According to r²SCAN+U, Pb4BiFeTi4O15 (Cmm2) has a density of 7.58 g/cm³ and an energy above competing phases of 6 meV/atom.
According to r²SCAN, Zn2TeSe (I-42d) has a density of 5.49 g/cm³, an energy above competing phases of 15 meV/atom and a cohesive energy of 2.63 eV/atom.
According to r²SCAN, Fe4CoAl2 (R-3m) has a density of 6.67 g/cm³, an energy above competing phases of 72 meV/atom, a cohesive energy of 4.56 eV/atom and a states at Fermi level of 0.71 per eV per atom.
At the r²SCAN level, Sc2Sn2O7 (C2/m) shows a density of 4.61 g/cm³, an energy above competing phases of 174 meV/atom and a cohesive energy of 5.73 eV/atom.
According to PBEsol, Ag2ZnSnTe3Se (Cm) has a density of 6.02 g/cm³, an energy above competing phases of 85 meV/atom and a states at Fermi level of 0.06 per eV per atom.
At the r²SCAN level, CoPt3 (Pm-3m) shows a density of 18.44 g/cm³, an energy above competing phases of -3 meV/atom, a cohesive energy of 5.58 eV/atom and a states at Fermi level of 0.79 per eV per atom.
At the r²SCAN+rVV10 level, Li3Sn4Se8 (C2/m) shows a density of 5.38 g/cm³, an energy above competing phases of 34 meV/atom, a cohesive energy of 3.41 eV/atom and a states at Fermi level of 0.21 per eV per atom.
According to r²SCAN, Nb5Si2As (I4/mcm) has a density of 7.62 g/cm³, an energy above competing phases of 3 meV/atom, a cohesive energy of 6.26 eV/atom and a states at Fermi level of 0.50 per eV per atom.
At the r²SCAN+rVV10 level, Mn3FeS6 (R-3) shows a density of 3.96 g/cm³, an energy above competing phases of 49 meV/atom, a cohesive energy of 4.18 eV/atom and a states at Fermi level of 0.35 per eV per atom.
According to r²SCAN, spinel CdRh2O4 has a density of 7.46 g/cm³, an energy above competing phases of -53 meV/atom and a cohesive energy of 4.36 eV/atom.
When TeO2 (P41212) is measured, the cohesive energy is 3.57 eV per atom (heats of formation). When TeO2 (paratellurite, P41212) is measured, the density is 6.019 g/cm³ (single crystal). At the r²SCAN+rVV10 level, TeO2 (P2_12_12_1) shows a density of 5.83 g/cm³, an energy above competing phases of -59 meV/atom and a cohesive energy of 3.85 eV/atom.
At the r²SCAN level, Rb2BaO2 (Pbcn) shows a density of 4.41 g/cm³, an energy above competing phases of 34 meV/atom and a cohesive energy of 3.55 eV/atom.